Simulation summary

formula; case; functional; remark; result
W(110) (clean surface); "reaction [C5H15N2Si]* + Hf(NMe2)4 → NMe2* + [C5H15N2Si]Hf(NMe2)3* (Hf(NMe2)4 = tetrakis(dimethylamido)hafnium) at a full inhibitor layer of tris(dimethylamino)(methyl)silane (bound by SiMe(NMe2)3 → SiC5H15N2* + C2H6N*; 1.3 per nm²), 1.48 nm² cell, gas at 10 Pa"; transition-state theory on r2SCAN+rVV10; "not checked against measurements; from a constrained structure, not a true saddle; with estimated vibrations"; "lg(A/s⁻¹) for the forward reaction of the adsorbed reactant, T = 250 °C 8.5; lg(k/s⁻¹) for the reaction starting from the adsorbed state, 250 °C -26.2"
a-Al2O3 (7.2 OH/nm²); "reaction O-[C8H11O2Si]* + MoCl5 → O-MoCl4* + [C8H11O2Si]Cl at a full inhibitor layer of trimethoxy(phenyl)silane (bound by SiPh(OMe)3 + H* → SiC8H11O2* + CH4O; 1.8 per nm²), less one molecule per cell,, 1.11 nm² cell, gas at 10 Pa"; transition-state theory on rev-vdW-DF2//r2SCAN+rVV10; "not checked against measurements; an unconfirmed saddle; one patch of a glass that a learned potential made; the slab has a lower form; with estimated vibrations"; lg(k/s⁻¹) for the reaction starting from the adsorbed state, 400 °C 3.7
a-HfO2 (6.7 OH/nm²); "trimethylindium adsorbed on a full inhibitor layer of aniline (bound by aniline + OH* → C6H6N* + H2O; 4.2 per nm²), less one molecule per cell,, 1.19 nm² cell"; HSE06-D3(BJ)//r2SCAN+rVV10; "not checked against measurements; one patch of a glass that a learned potential made"; energy of molecular adsorption, with negative values meaning bound -0.83 eV
bare Ru(0001) versus hydroxylated hexagonal La2O3(0001), with 10.0 OH per nm²; initial uptake of bis(ethylcyclopentadienyl)ruthenium with no inhibitor, precursor at 10 Pa; transition-state theory on optB88-vdW//r2SCAN+rVV10 (no better than guessing on published processes); "r2SCAN+rVV10 missed its lab check on sticking probabilities; first steps on ideal surfaces, not a film's selectivity; the slab has a lower form; this approach missed its lab check on selectivity; uptake on Ru(0001) may be too high"; "log10[uptake rate on Ru(0001) / uptake rate on La2O3] at 150 °C 18.2; log10[uptake rate on Ru(0001) / uptake rate on La2O3] at 250 °C 15.7; log10[uptake rate on Ru(0001) / uptake rate on La2O3] at 350 °C 14.1"
bare NiSi(010) slab cut from the Pnma cell with b as its shortest edge; "reaction [C4H9S]* + Ru(tmm)(CO)3 → [C4H9S]Ru(tmm)(CO)2* + CO (Ru(tmm)(CO)3 = tricarbonyl(trimethylenemethane)ruthenium) at a full inhibitor layer of butanethiol (bound by BuSH → C4H9S* + H*; 4.4 per nm²), 1.13 nm² cell"; optB88-vdW//r2SCAN+rVV10; "not checked against measurements; a higher saddle may lie on the way; from a constrained structure, not a true saddle; the slab has a lower form"; "apparent barrier (transition state vs. separated reactants) 2.10 eV; activation energy from the adsorbed state 2.86 eV"
a-SiO2:OH (4.1 per nm²) with O-Ru(cymene)(chd·H)* from the O-H* + Ru(cymene)(chd) step; reaction Ru(cymene)(chd·H)* + H2 → Ru(chd·H)(H2)* + cymene (with further changes of bonds), 1.45 nm² cell, gas at 10 Pa; transition-state theory on ωB97M-V//r2SCAN+rVV10; "not checked against measurements; one patch of a glass that a learned potential made; other bonds change too; the precursor's own reaction is doubtful; the slab has a lower form; with estimated vibrations"; "Arrhenius activation energy for desorption of the gaseous product at 250 °C 0.89 eV; log10(k_des/s⁻¹) of the gaseous product at 250 °C 9.0"
Cu(111) (clean surface); "reaction Ru(acac)3 → C15H20O6Ru* + H* (by C-H scission; Ru(acac)3 = tris(acetylacetonato)ruthenium), 1.48 nm² cell"; r2SCAN+rVV10; -; "Bader charge of the reacting C atom at the transition state -0.12 e; Bader charge of the reacting H atom at the transition state -0.11 e"
a-Ta2O5/O-MoO2(acac)* with 4.7 OH nm⁻², formed via O-H* + MoO2(acac)2 → O-MoO2(acac)* + Hacac; reaction MoO2(acac)* + H2 → MoHO2* + Hacac, 1.27 nm² cell, gas at 10 Pa; transition-state theory on HSE06-D3(BJ)//r2SCAN+rVV10; "not checked against measurements; one patch of a glass that a learned potential made; the precursor's own reaction is doubtful; the reference surface relaxed to a lower form; the slab has a lower form"; "Arrhenius activation energy at 250 °C, relative to the adsorbed state 1.34 eV; lg(k/s⁻¹) for the reaction starting from the adsorbed state, 250 °C -1.7; log10 of the backward rate constant (s⁻¹) at 250 °C 2.5; Arrhenius activation energy for desorption of the gaseous product at 250 °C 1.57 eV; log10(k_des/s⁻¹) of the gaseous product at 250 °C 4.1; log10 of the reactive sticking coefficient at 250 °C -14.6"
wurtzite-type CoO(0001) surface with a bridging OH coverage of 5.7 nm⁻² (model of the native oxide of Co); "reaction Ru(tmm)(CO)3 → Ru(tmm)(CO)2* + CO (Ru(tmm)(CO)3 = tricarbonyl(trimethylenemethane)ruthenium) at a full inhibitor layer of ethanol (bound by EtOH + OH* → C2H5O* + H2O; 5.7 per nm²), 1.40 nm² cell, gas at 10 Pa"; transition-state theory on r2SCAN+rVV10; "not checked against measurements; from a constrained structure, not a true saddle; the final products' energy is unknown; the inhibitors move aside, over an unknown barrier; with estimated vibrations"; "log10 of the net rate per site in s⁻¹ at 150 °C, ignoring competing reactions -50.8; log10 of the net rate per site in s⁻¹ at 250 °C, ignoring competing reactions -41.2; log10 of the net rate per site in s⁻¹ at 350 °C, ignoring competing reactions -34.7"
a-Si3N4 surface bearing 4.3 NH2 groups and 4.3 NH groups per nm²; "MoO2Cl2 adsorbed on a full inhibitor layer of octylphosphonic acid (bound by OctPO3H2 + NH2* → PC8H18O3* + NH3; 4.3 per nm²), less one molecule per cell,, 1.16 nm² cell, gas at 10 Pa"; transition-state theory on ωB97M-V//r2SCAN+rVV10; "not checked against measurements; one patch of a glass that a learned potential made; the reference layer relaxed to a lower form; the slab has a lower form; with estimated vibrations"; log10 θeq of the intact molecule at 400 °C, neglecting reactions -8.9
clean TiN (100) facet; "reaction [C3H4F3S]* + Ru(tmm)(CO)3 → [C3H4F3S]Ru(tmm)(CO)2* + CO (Ru(tmm)(CO)3 = tricarbonyl(trimethylenemethane)ruthenium) at a full inhibitor layer of CF3C2H4SH (bound by CF3C2H4SH → C3H4SF3* + ½ H2; 5.6 per nm²), less one molecule per cell,, 1.78 nm² cell, gas at 10 Pa"; transition-state theory on r2SCAN+rVV10; "not checked against measurements; from a constrained structure, not a true saddle; its electronic state is in doubt; the final products' energy is unknown; with estimated vibrations"; "log10 of the net rate per site in s⁻¹ at 150 °C, ignoring competing reactions -49.9; log10 of the net rate per site in s⁻¹ at 250 °C, ignoring competing reactions -40.8; log10 of the net rate per site in s⁻¹ at 350 °C, ignoring competing reactions -34.6"
a-TiO2 (4.1 OH/nm²); Mo(C6H6)2 adsorbed, 1.46 nm² cell; transition-state theory on rev-vdW-DF2//r2SCAN+rVV10; "not checked against measurements; a structure isn't fully relaxed; an electron probably moves on adsorption; one patch of a glass that a learned potential made; the adsorbed molecule is an ion"; "Arrhenius E_des for intact molecular desorption at 250 °C 1.05 eV; log10 k_des (k_des in s⁻¹) for desorption of the intact molecule at 150 °C 4.0; log10 k_des (k_des in s⁻¹) for desorption of the intact molecule at 250 °C 6.4; log10 k_des (k_des in s⁻¹) for desorption of the intact molecule at 350 °C 8.0; log10 k_des (k_des in s⁻¹) for desorption of the intact molecule at 450 °C 9.1"
OH-terminated a-MoO3 (4.1 OH/nm²) as a model for molybdenum native oxide; "reaction O-H* + Ru(EtCp)2 → O-Ru(EtCp)* + EtCpH (Ru(EtCp)2 = bis(ethylcyclopentadienyl)ruthenium) at a full inhibitor layer of aniline (bound by aniline + OH* → C6H6N* + H2O; 2.7 per nm²), less one molecule per cell,, 1.46 nm² cell, gas at 10 Pa"; transition-state theory on optB88-vdW//r2SCAN+rVV10; "not checked against measurements; an unconfirmed saddle; one patch of a glass that a learned potential made; with estimated vibrations"; "Arrhenius activation energy at 250 °C, relative to the adsorbed state 0.26 eV; lg(k/s⁻¹) for the reaction starting from the adsorbed state, 250 °C 10.5; log10 of the reactive sticking coefficient at 250 °C -8.7"
Ru(10-10) (clean surface); "reaction HfCl4 → HfCl4* (between the inhibitors) at a full inhibitor layer of (dimethylamino)trimethylsilane (bound by SiMe3(NMe2) → SiC5H14N* + ½ H2; 2.2 per nm²), 0.92 nm² cell"; r2SCAN+rVV10; "not checked against measurements; r2SCAN+rVV10's magnetism here may be an artefact; the top may be a constrained point on the way into the layer"; "apparent barrier (transition state vs. separated reactants) -0.51 eV; activation energy from the adsorbed state 0.43 eV"
bare Co(0001); "reaction [C3H9O3Si]* + MoCl5 → Cl* + [C3H9O3Si]MoCl4* at a full inhibitor layer of trimethoxy(propyl)silane (bound by Si(nPr)(OMe)3 → SiC6H15O3* + ½ H2; 1.4 per nm²), less one molecule per cell,, 1.47 nm² cell, gas at 10 Pa"; transition-state theory on optB88-vdW//r2SCAN+rVV10; "not checked against measurements; a higher saddle may lie on the way; an upper limit; its electronic state is in doubt; other bonds change too; with estimated vibrations"; "log10 of the net rate per site in s⁻¹ at 250 °C, ignoring competing reactions 4.1; log10 of the net rate per site in s⁻¹ at 400 °C, ignoring competing reactions 4.1; log10 of the net rate per site in s⁻¹ at 550 °C, ignoring competing reactions 4.0"
hydroxylated rutile SnO2(110) with terminal and bridging OH at 4.7 and 4.7 per nm² respectively; tricarbonyl(trimethylenemethane)ruthenium adsorbed, 1.29 nm² cell; transition-state theory on ωB97M-V//r2SCAN+rVV10; "not checked against measurements; sensitive to the slab's thickness"; "Arrhenius E_des for intact molecular desorption at 250 °C 0.46 eV; log10 k_des (k_des in s⁻¹) for desorption of the intact molecule at 150 °C 11.4; log10 k_des (k_des in s⁻¹) for desorption of the intact molecule at 250 °C 12.5"
bare C54-TiSi2(001); "reaction [C5H7O2]* + Hf(NMe2)4 → NMe2* + [C5H7O2]Hf(NMe2)3* (Hf(NMe2)4 = tetrakis(dimethylamido)hafnium) at a full inhibitor layer of acetylacetone (enol) (bound by Hacac → C5H7O2* + H*; 2.6 per nm²), 1.57 nm² cell, gas at 10 Pa"; transition-state theory on rev-vdW-DF2//r2SCAN+rVV10; "not checked against measurements; from a constrained structure, not a true saddle; the slab has a lower form; with estimated vibrations"; lg(k/s⁻¹) for the reaction starting from the adsorbed state, 250 °C -10.5
bare TaN(100), cubic phase, distorted; "reaction Mo(PhEt)2 → C16H19Mo* + H* (by C-H scission, with the H going to the surface's N; Mo(PhEt)2 = bis(ethylbenzene)molybdenum), 1.54 nm² cell"; rev-vdW-DF2//r2SCAN+rVV10; "r2SCAN+rVV10 missed its lab check on barriers; a higher saddle may lie on the way; a structure isn't fully relaxed; its electronic state is in doubt; the adsorbed molecule has a nearly broken bond; the ideal slab's distortion is peculiar to this cell"; activation energy from the adsorbed state 0.67 eV
bare RuO2(110); "reaction HfCl4 → HfCl3* + Cl* at a full inhibitor layer of aniline (bound by aniline → C6H6N* + H*; 1.7 per nm²), 1.18 nm² cell"; r2SCAN+rVV10; "not checked against measurements; r2SCAN+rVV10's magnetism here may be an artefact; the inhibitors move aside, over an unknown barrier"; ΔE_rxn (separated reactants → adsorbed products) -2.98 eV
Mo(110) (clean surface); "reaction [C4H9O3P]H* + MoF6 → [C4H9O3P]MoF5* + HF at a full inhibitor layer of butylphosphonic acid (bound by BuPO3H2 → PC4H10O3* + ½ H2; 5.9 per nm²), 1.54 nm² cell, gas at 10 Pa"; transition-state theory on optB88-vdW//r2SCAN+rVV10; "not checked against measurements; each molecule is taken to wait as the bound ion; from a constrained structure, not a true saddle; its electronic state is in doubt; the adsorbed precursor is ionized, so this holds only at about one per cell; the final products' energy is unknown; with estimated vibrations"; "log10 of the net rate per site in s⁻¹ at 250 °C, ignoring competing reactions -33.5; log10 of the net rate per site in s⁻¹ at 400 °C, ignoring competing reactions -24.6; log10 of the net rate per site in s⁻¹ at 550 °C, ignoring competing reactions -19.9"
hydroxylated monoclinic ZrO2(-111), with 4.5 bridging OH per nm², carrying the product of Ru(dmbd)(CO)3 → Ru(dmbd)(CO)2* + CO; reaction Ru(dmbd)(CO)2* + H2 → Ru(dmbd)(CO)(H2)* + CO, 1.33 nm² cell; r2SCAN+rVV10; -; length of the new Ru-H bond in the product 1.69 angstrom
Pt(111) (clean surface); reaction HfCp(NMe2)3 → Hf(NMe2)3* + C5H5* (HfCp(NMe2)3 = (cyclopentadienyl)tris(dimethylamido)hafnium), 1.07 nm² cell; rev-vdW-DF2//r2SCAN+rVV10; "not checked against measurements; its electronic state is in doubt"; energy change from isolated reactants to adsorbed products, surface annealed -3.48 eV
clean NiAl (110) facet; "MoO2Cl2 adsorbed on a full inhibitor layer of butanethiol (bound by BuSH → C4H9S* + ½ H2; 6.5 per nm²), less one molecule per cell,, 0.92 nm² cell"; optB88-vdW//r2SCAN+rVV10; "not checked against measurements; it binds more strongly between the inhibitors; the adsorbed precursor is ionized, so this holds only at about one per cell; the reference layer relaxed to a lower form"; energy of molecular adsorption, with negative values meaning bound -0.98 eV
Ta(110) (clean surface); "reaction HfCl4 → HfCl3* + Cl* at a full inhibitor layer of aniline (bound by aniline → C6H6N* + ½ H2; 2.4 per nm²), 1.23 nm² cell"; r2SCAN+rVV10; not checked against measurements; ΔE_rxn (separated reactants → adsorbed products) -0.99 eV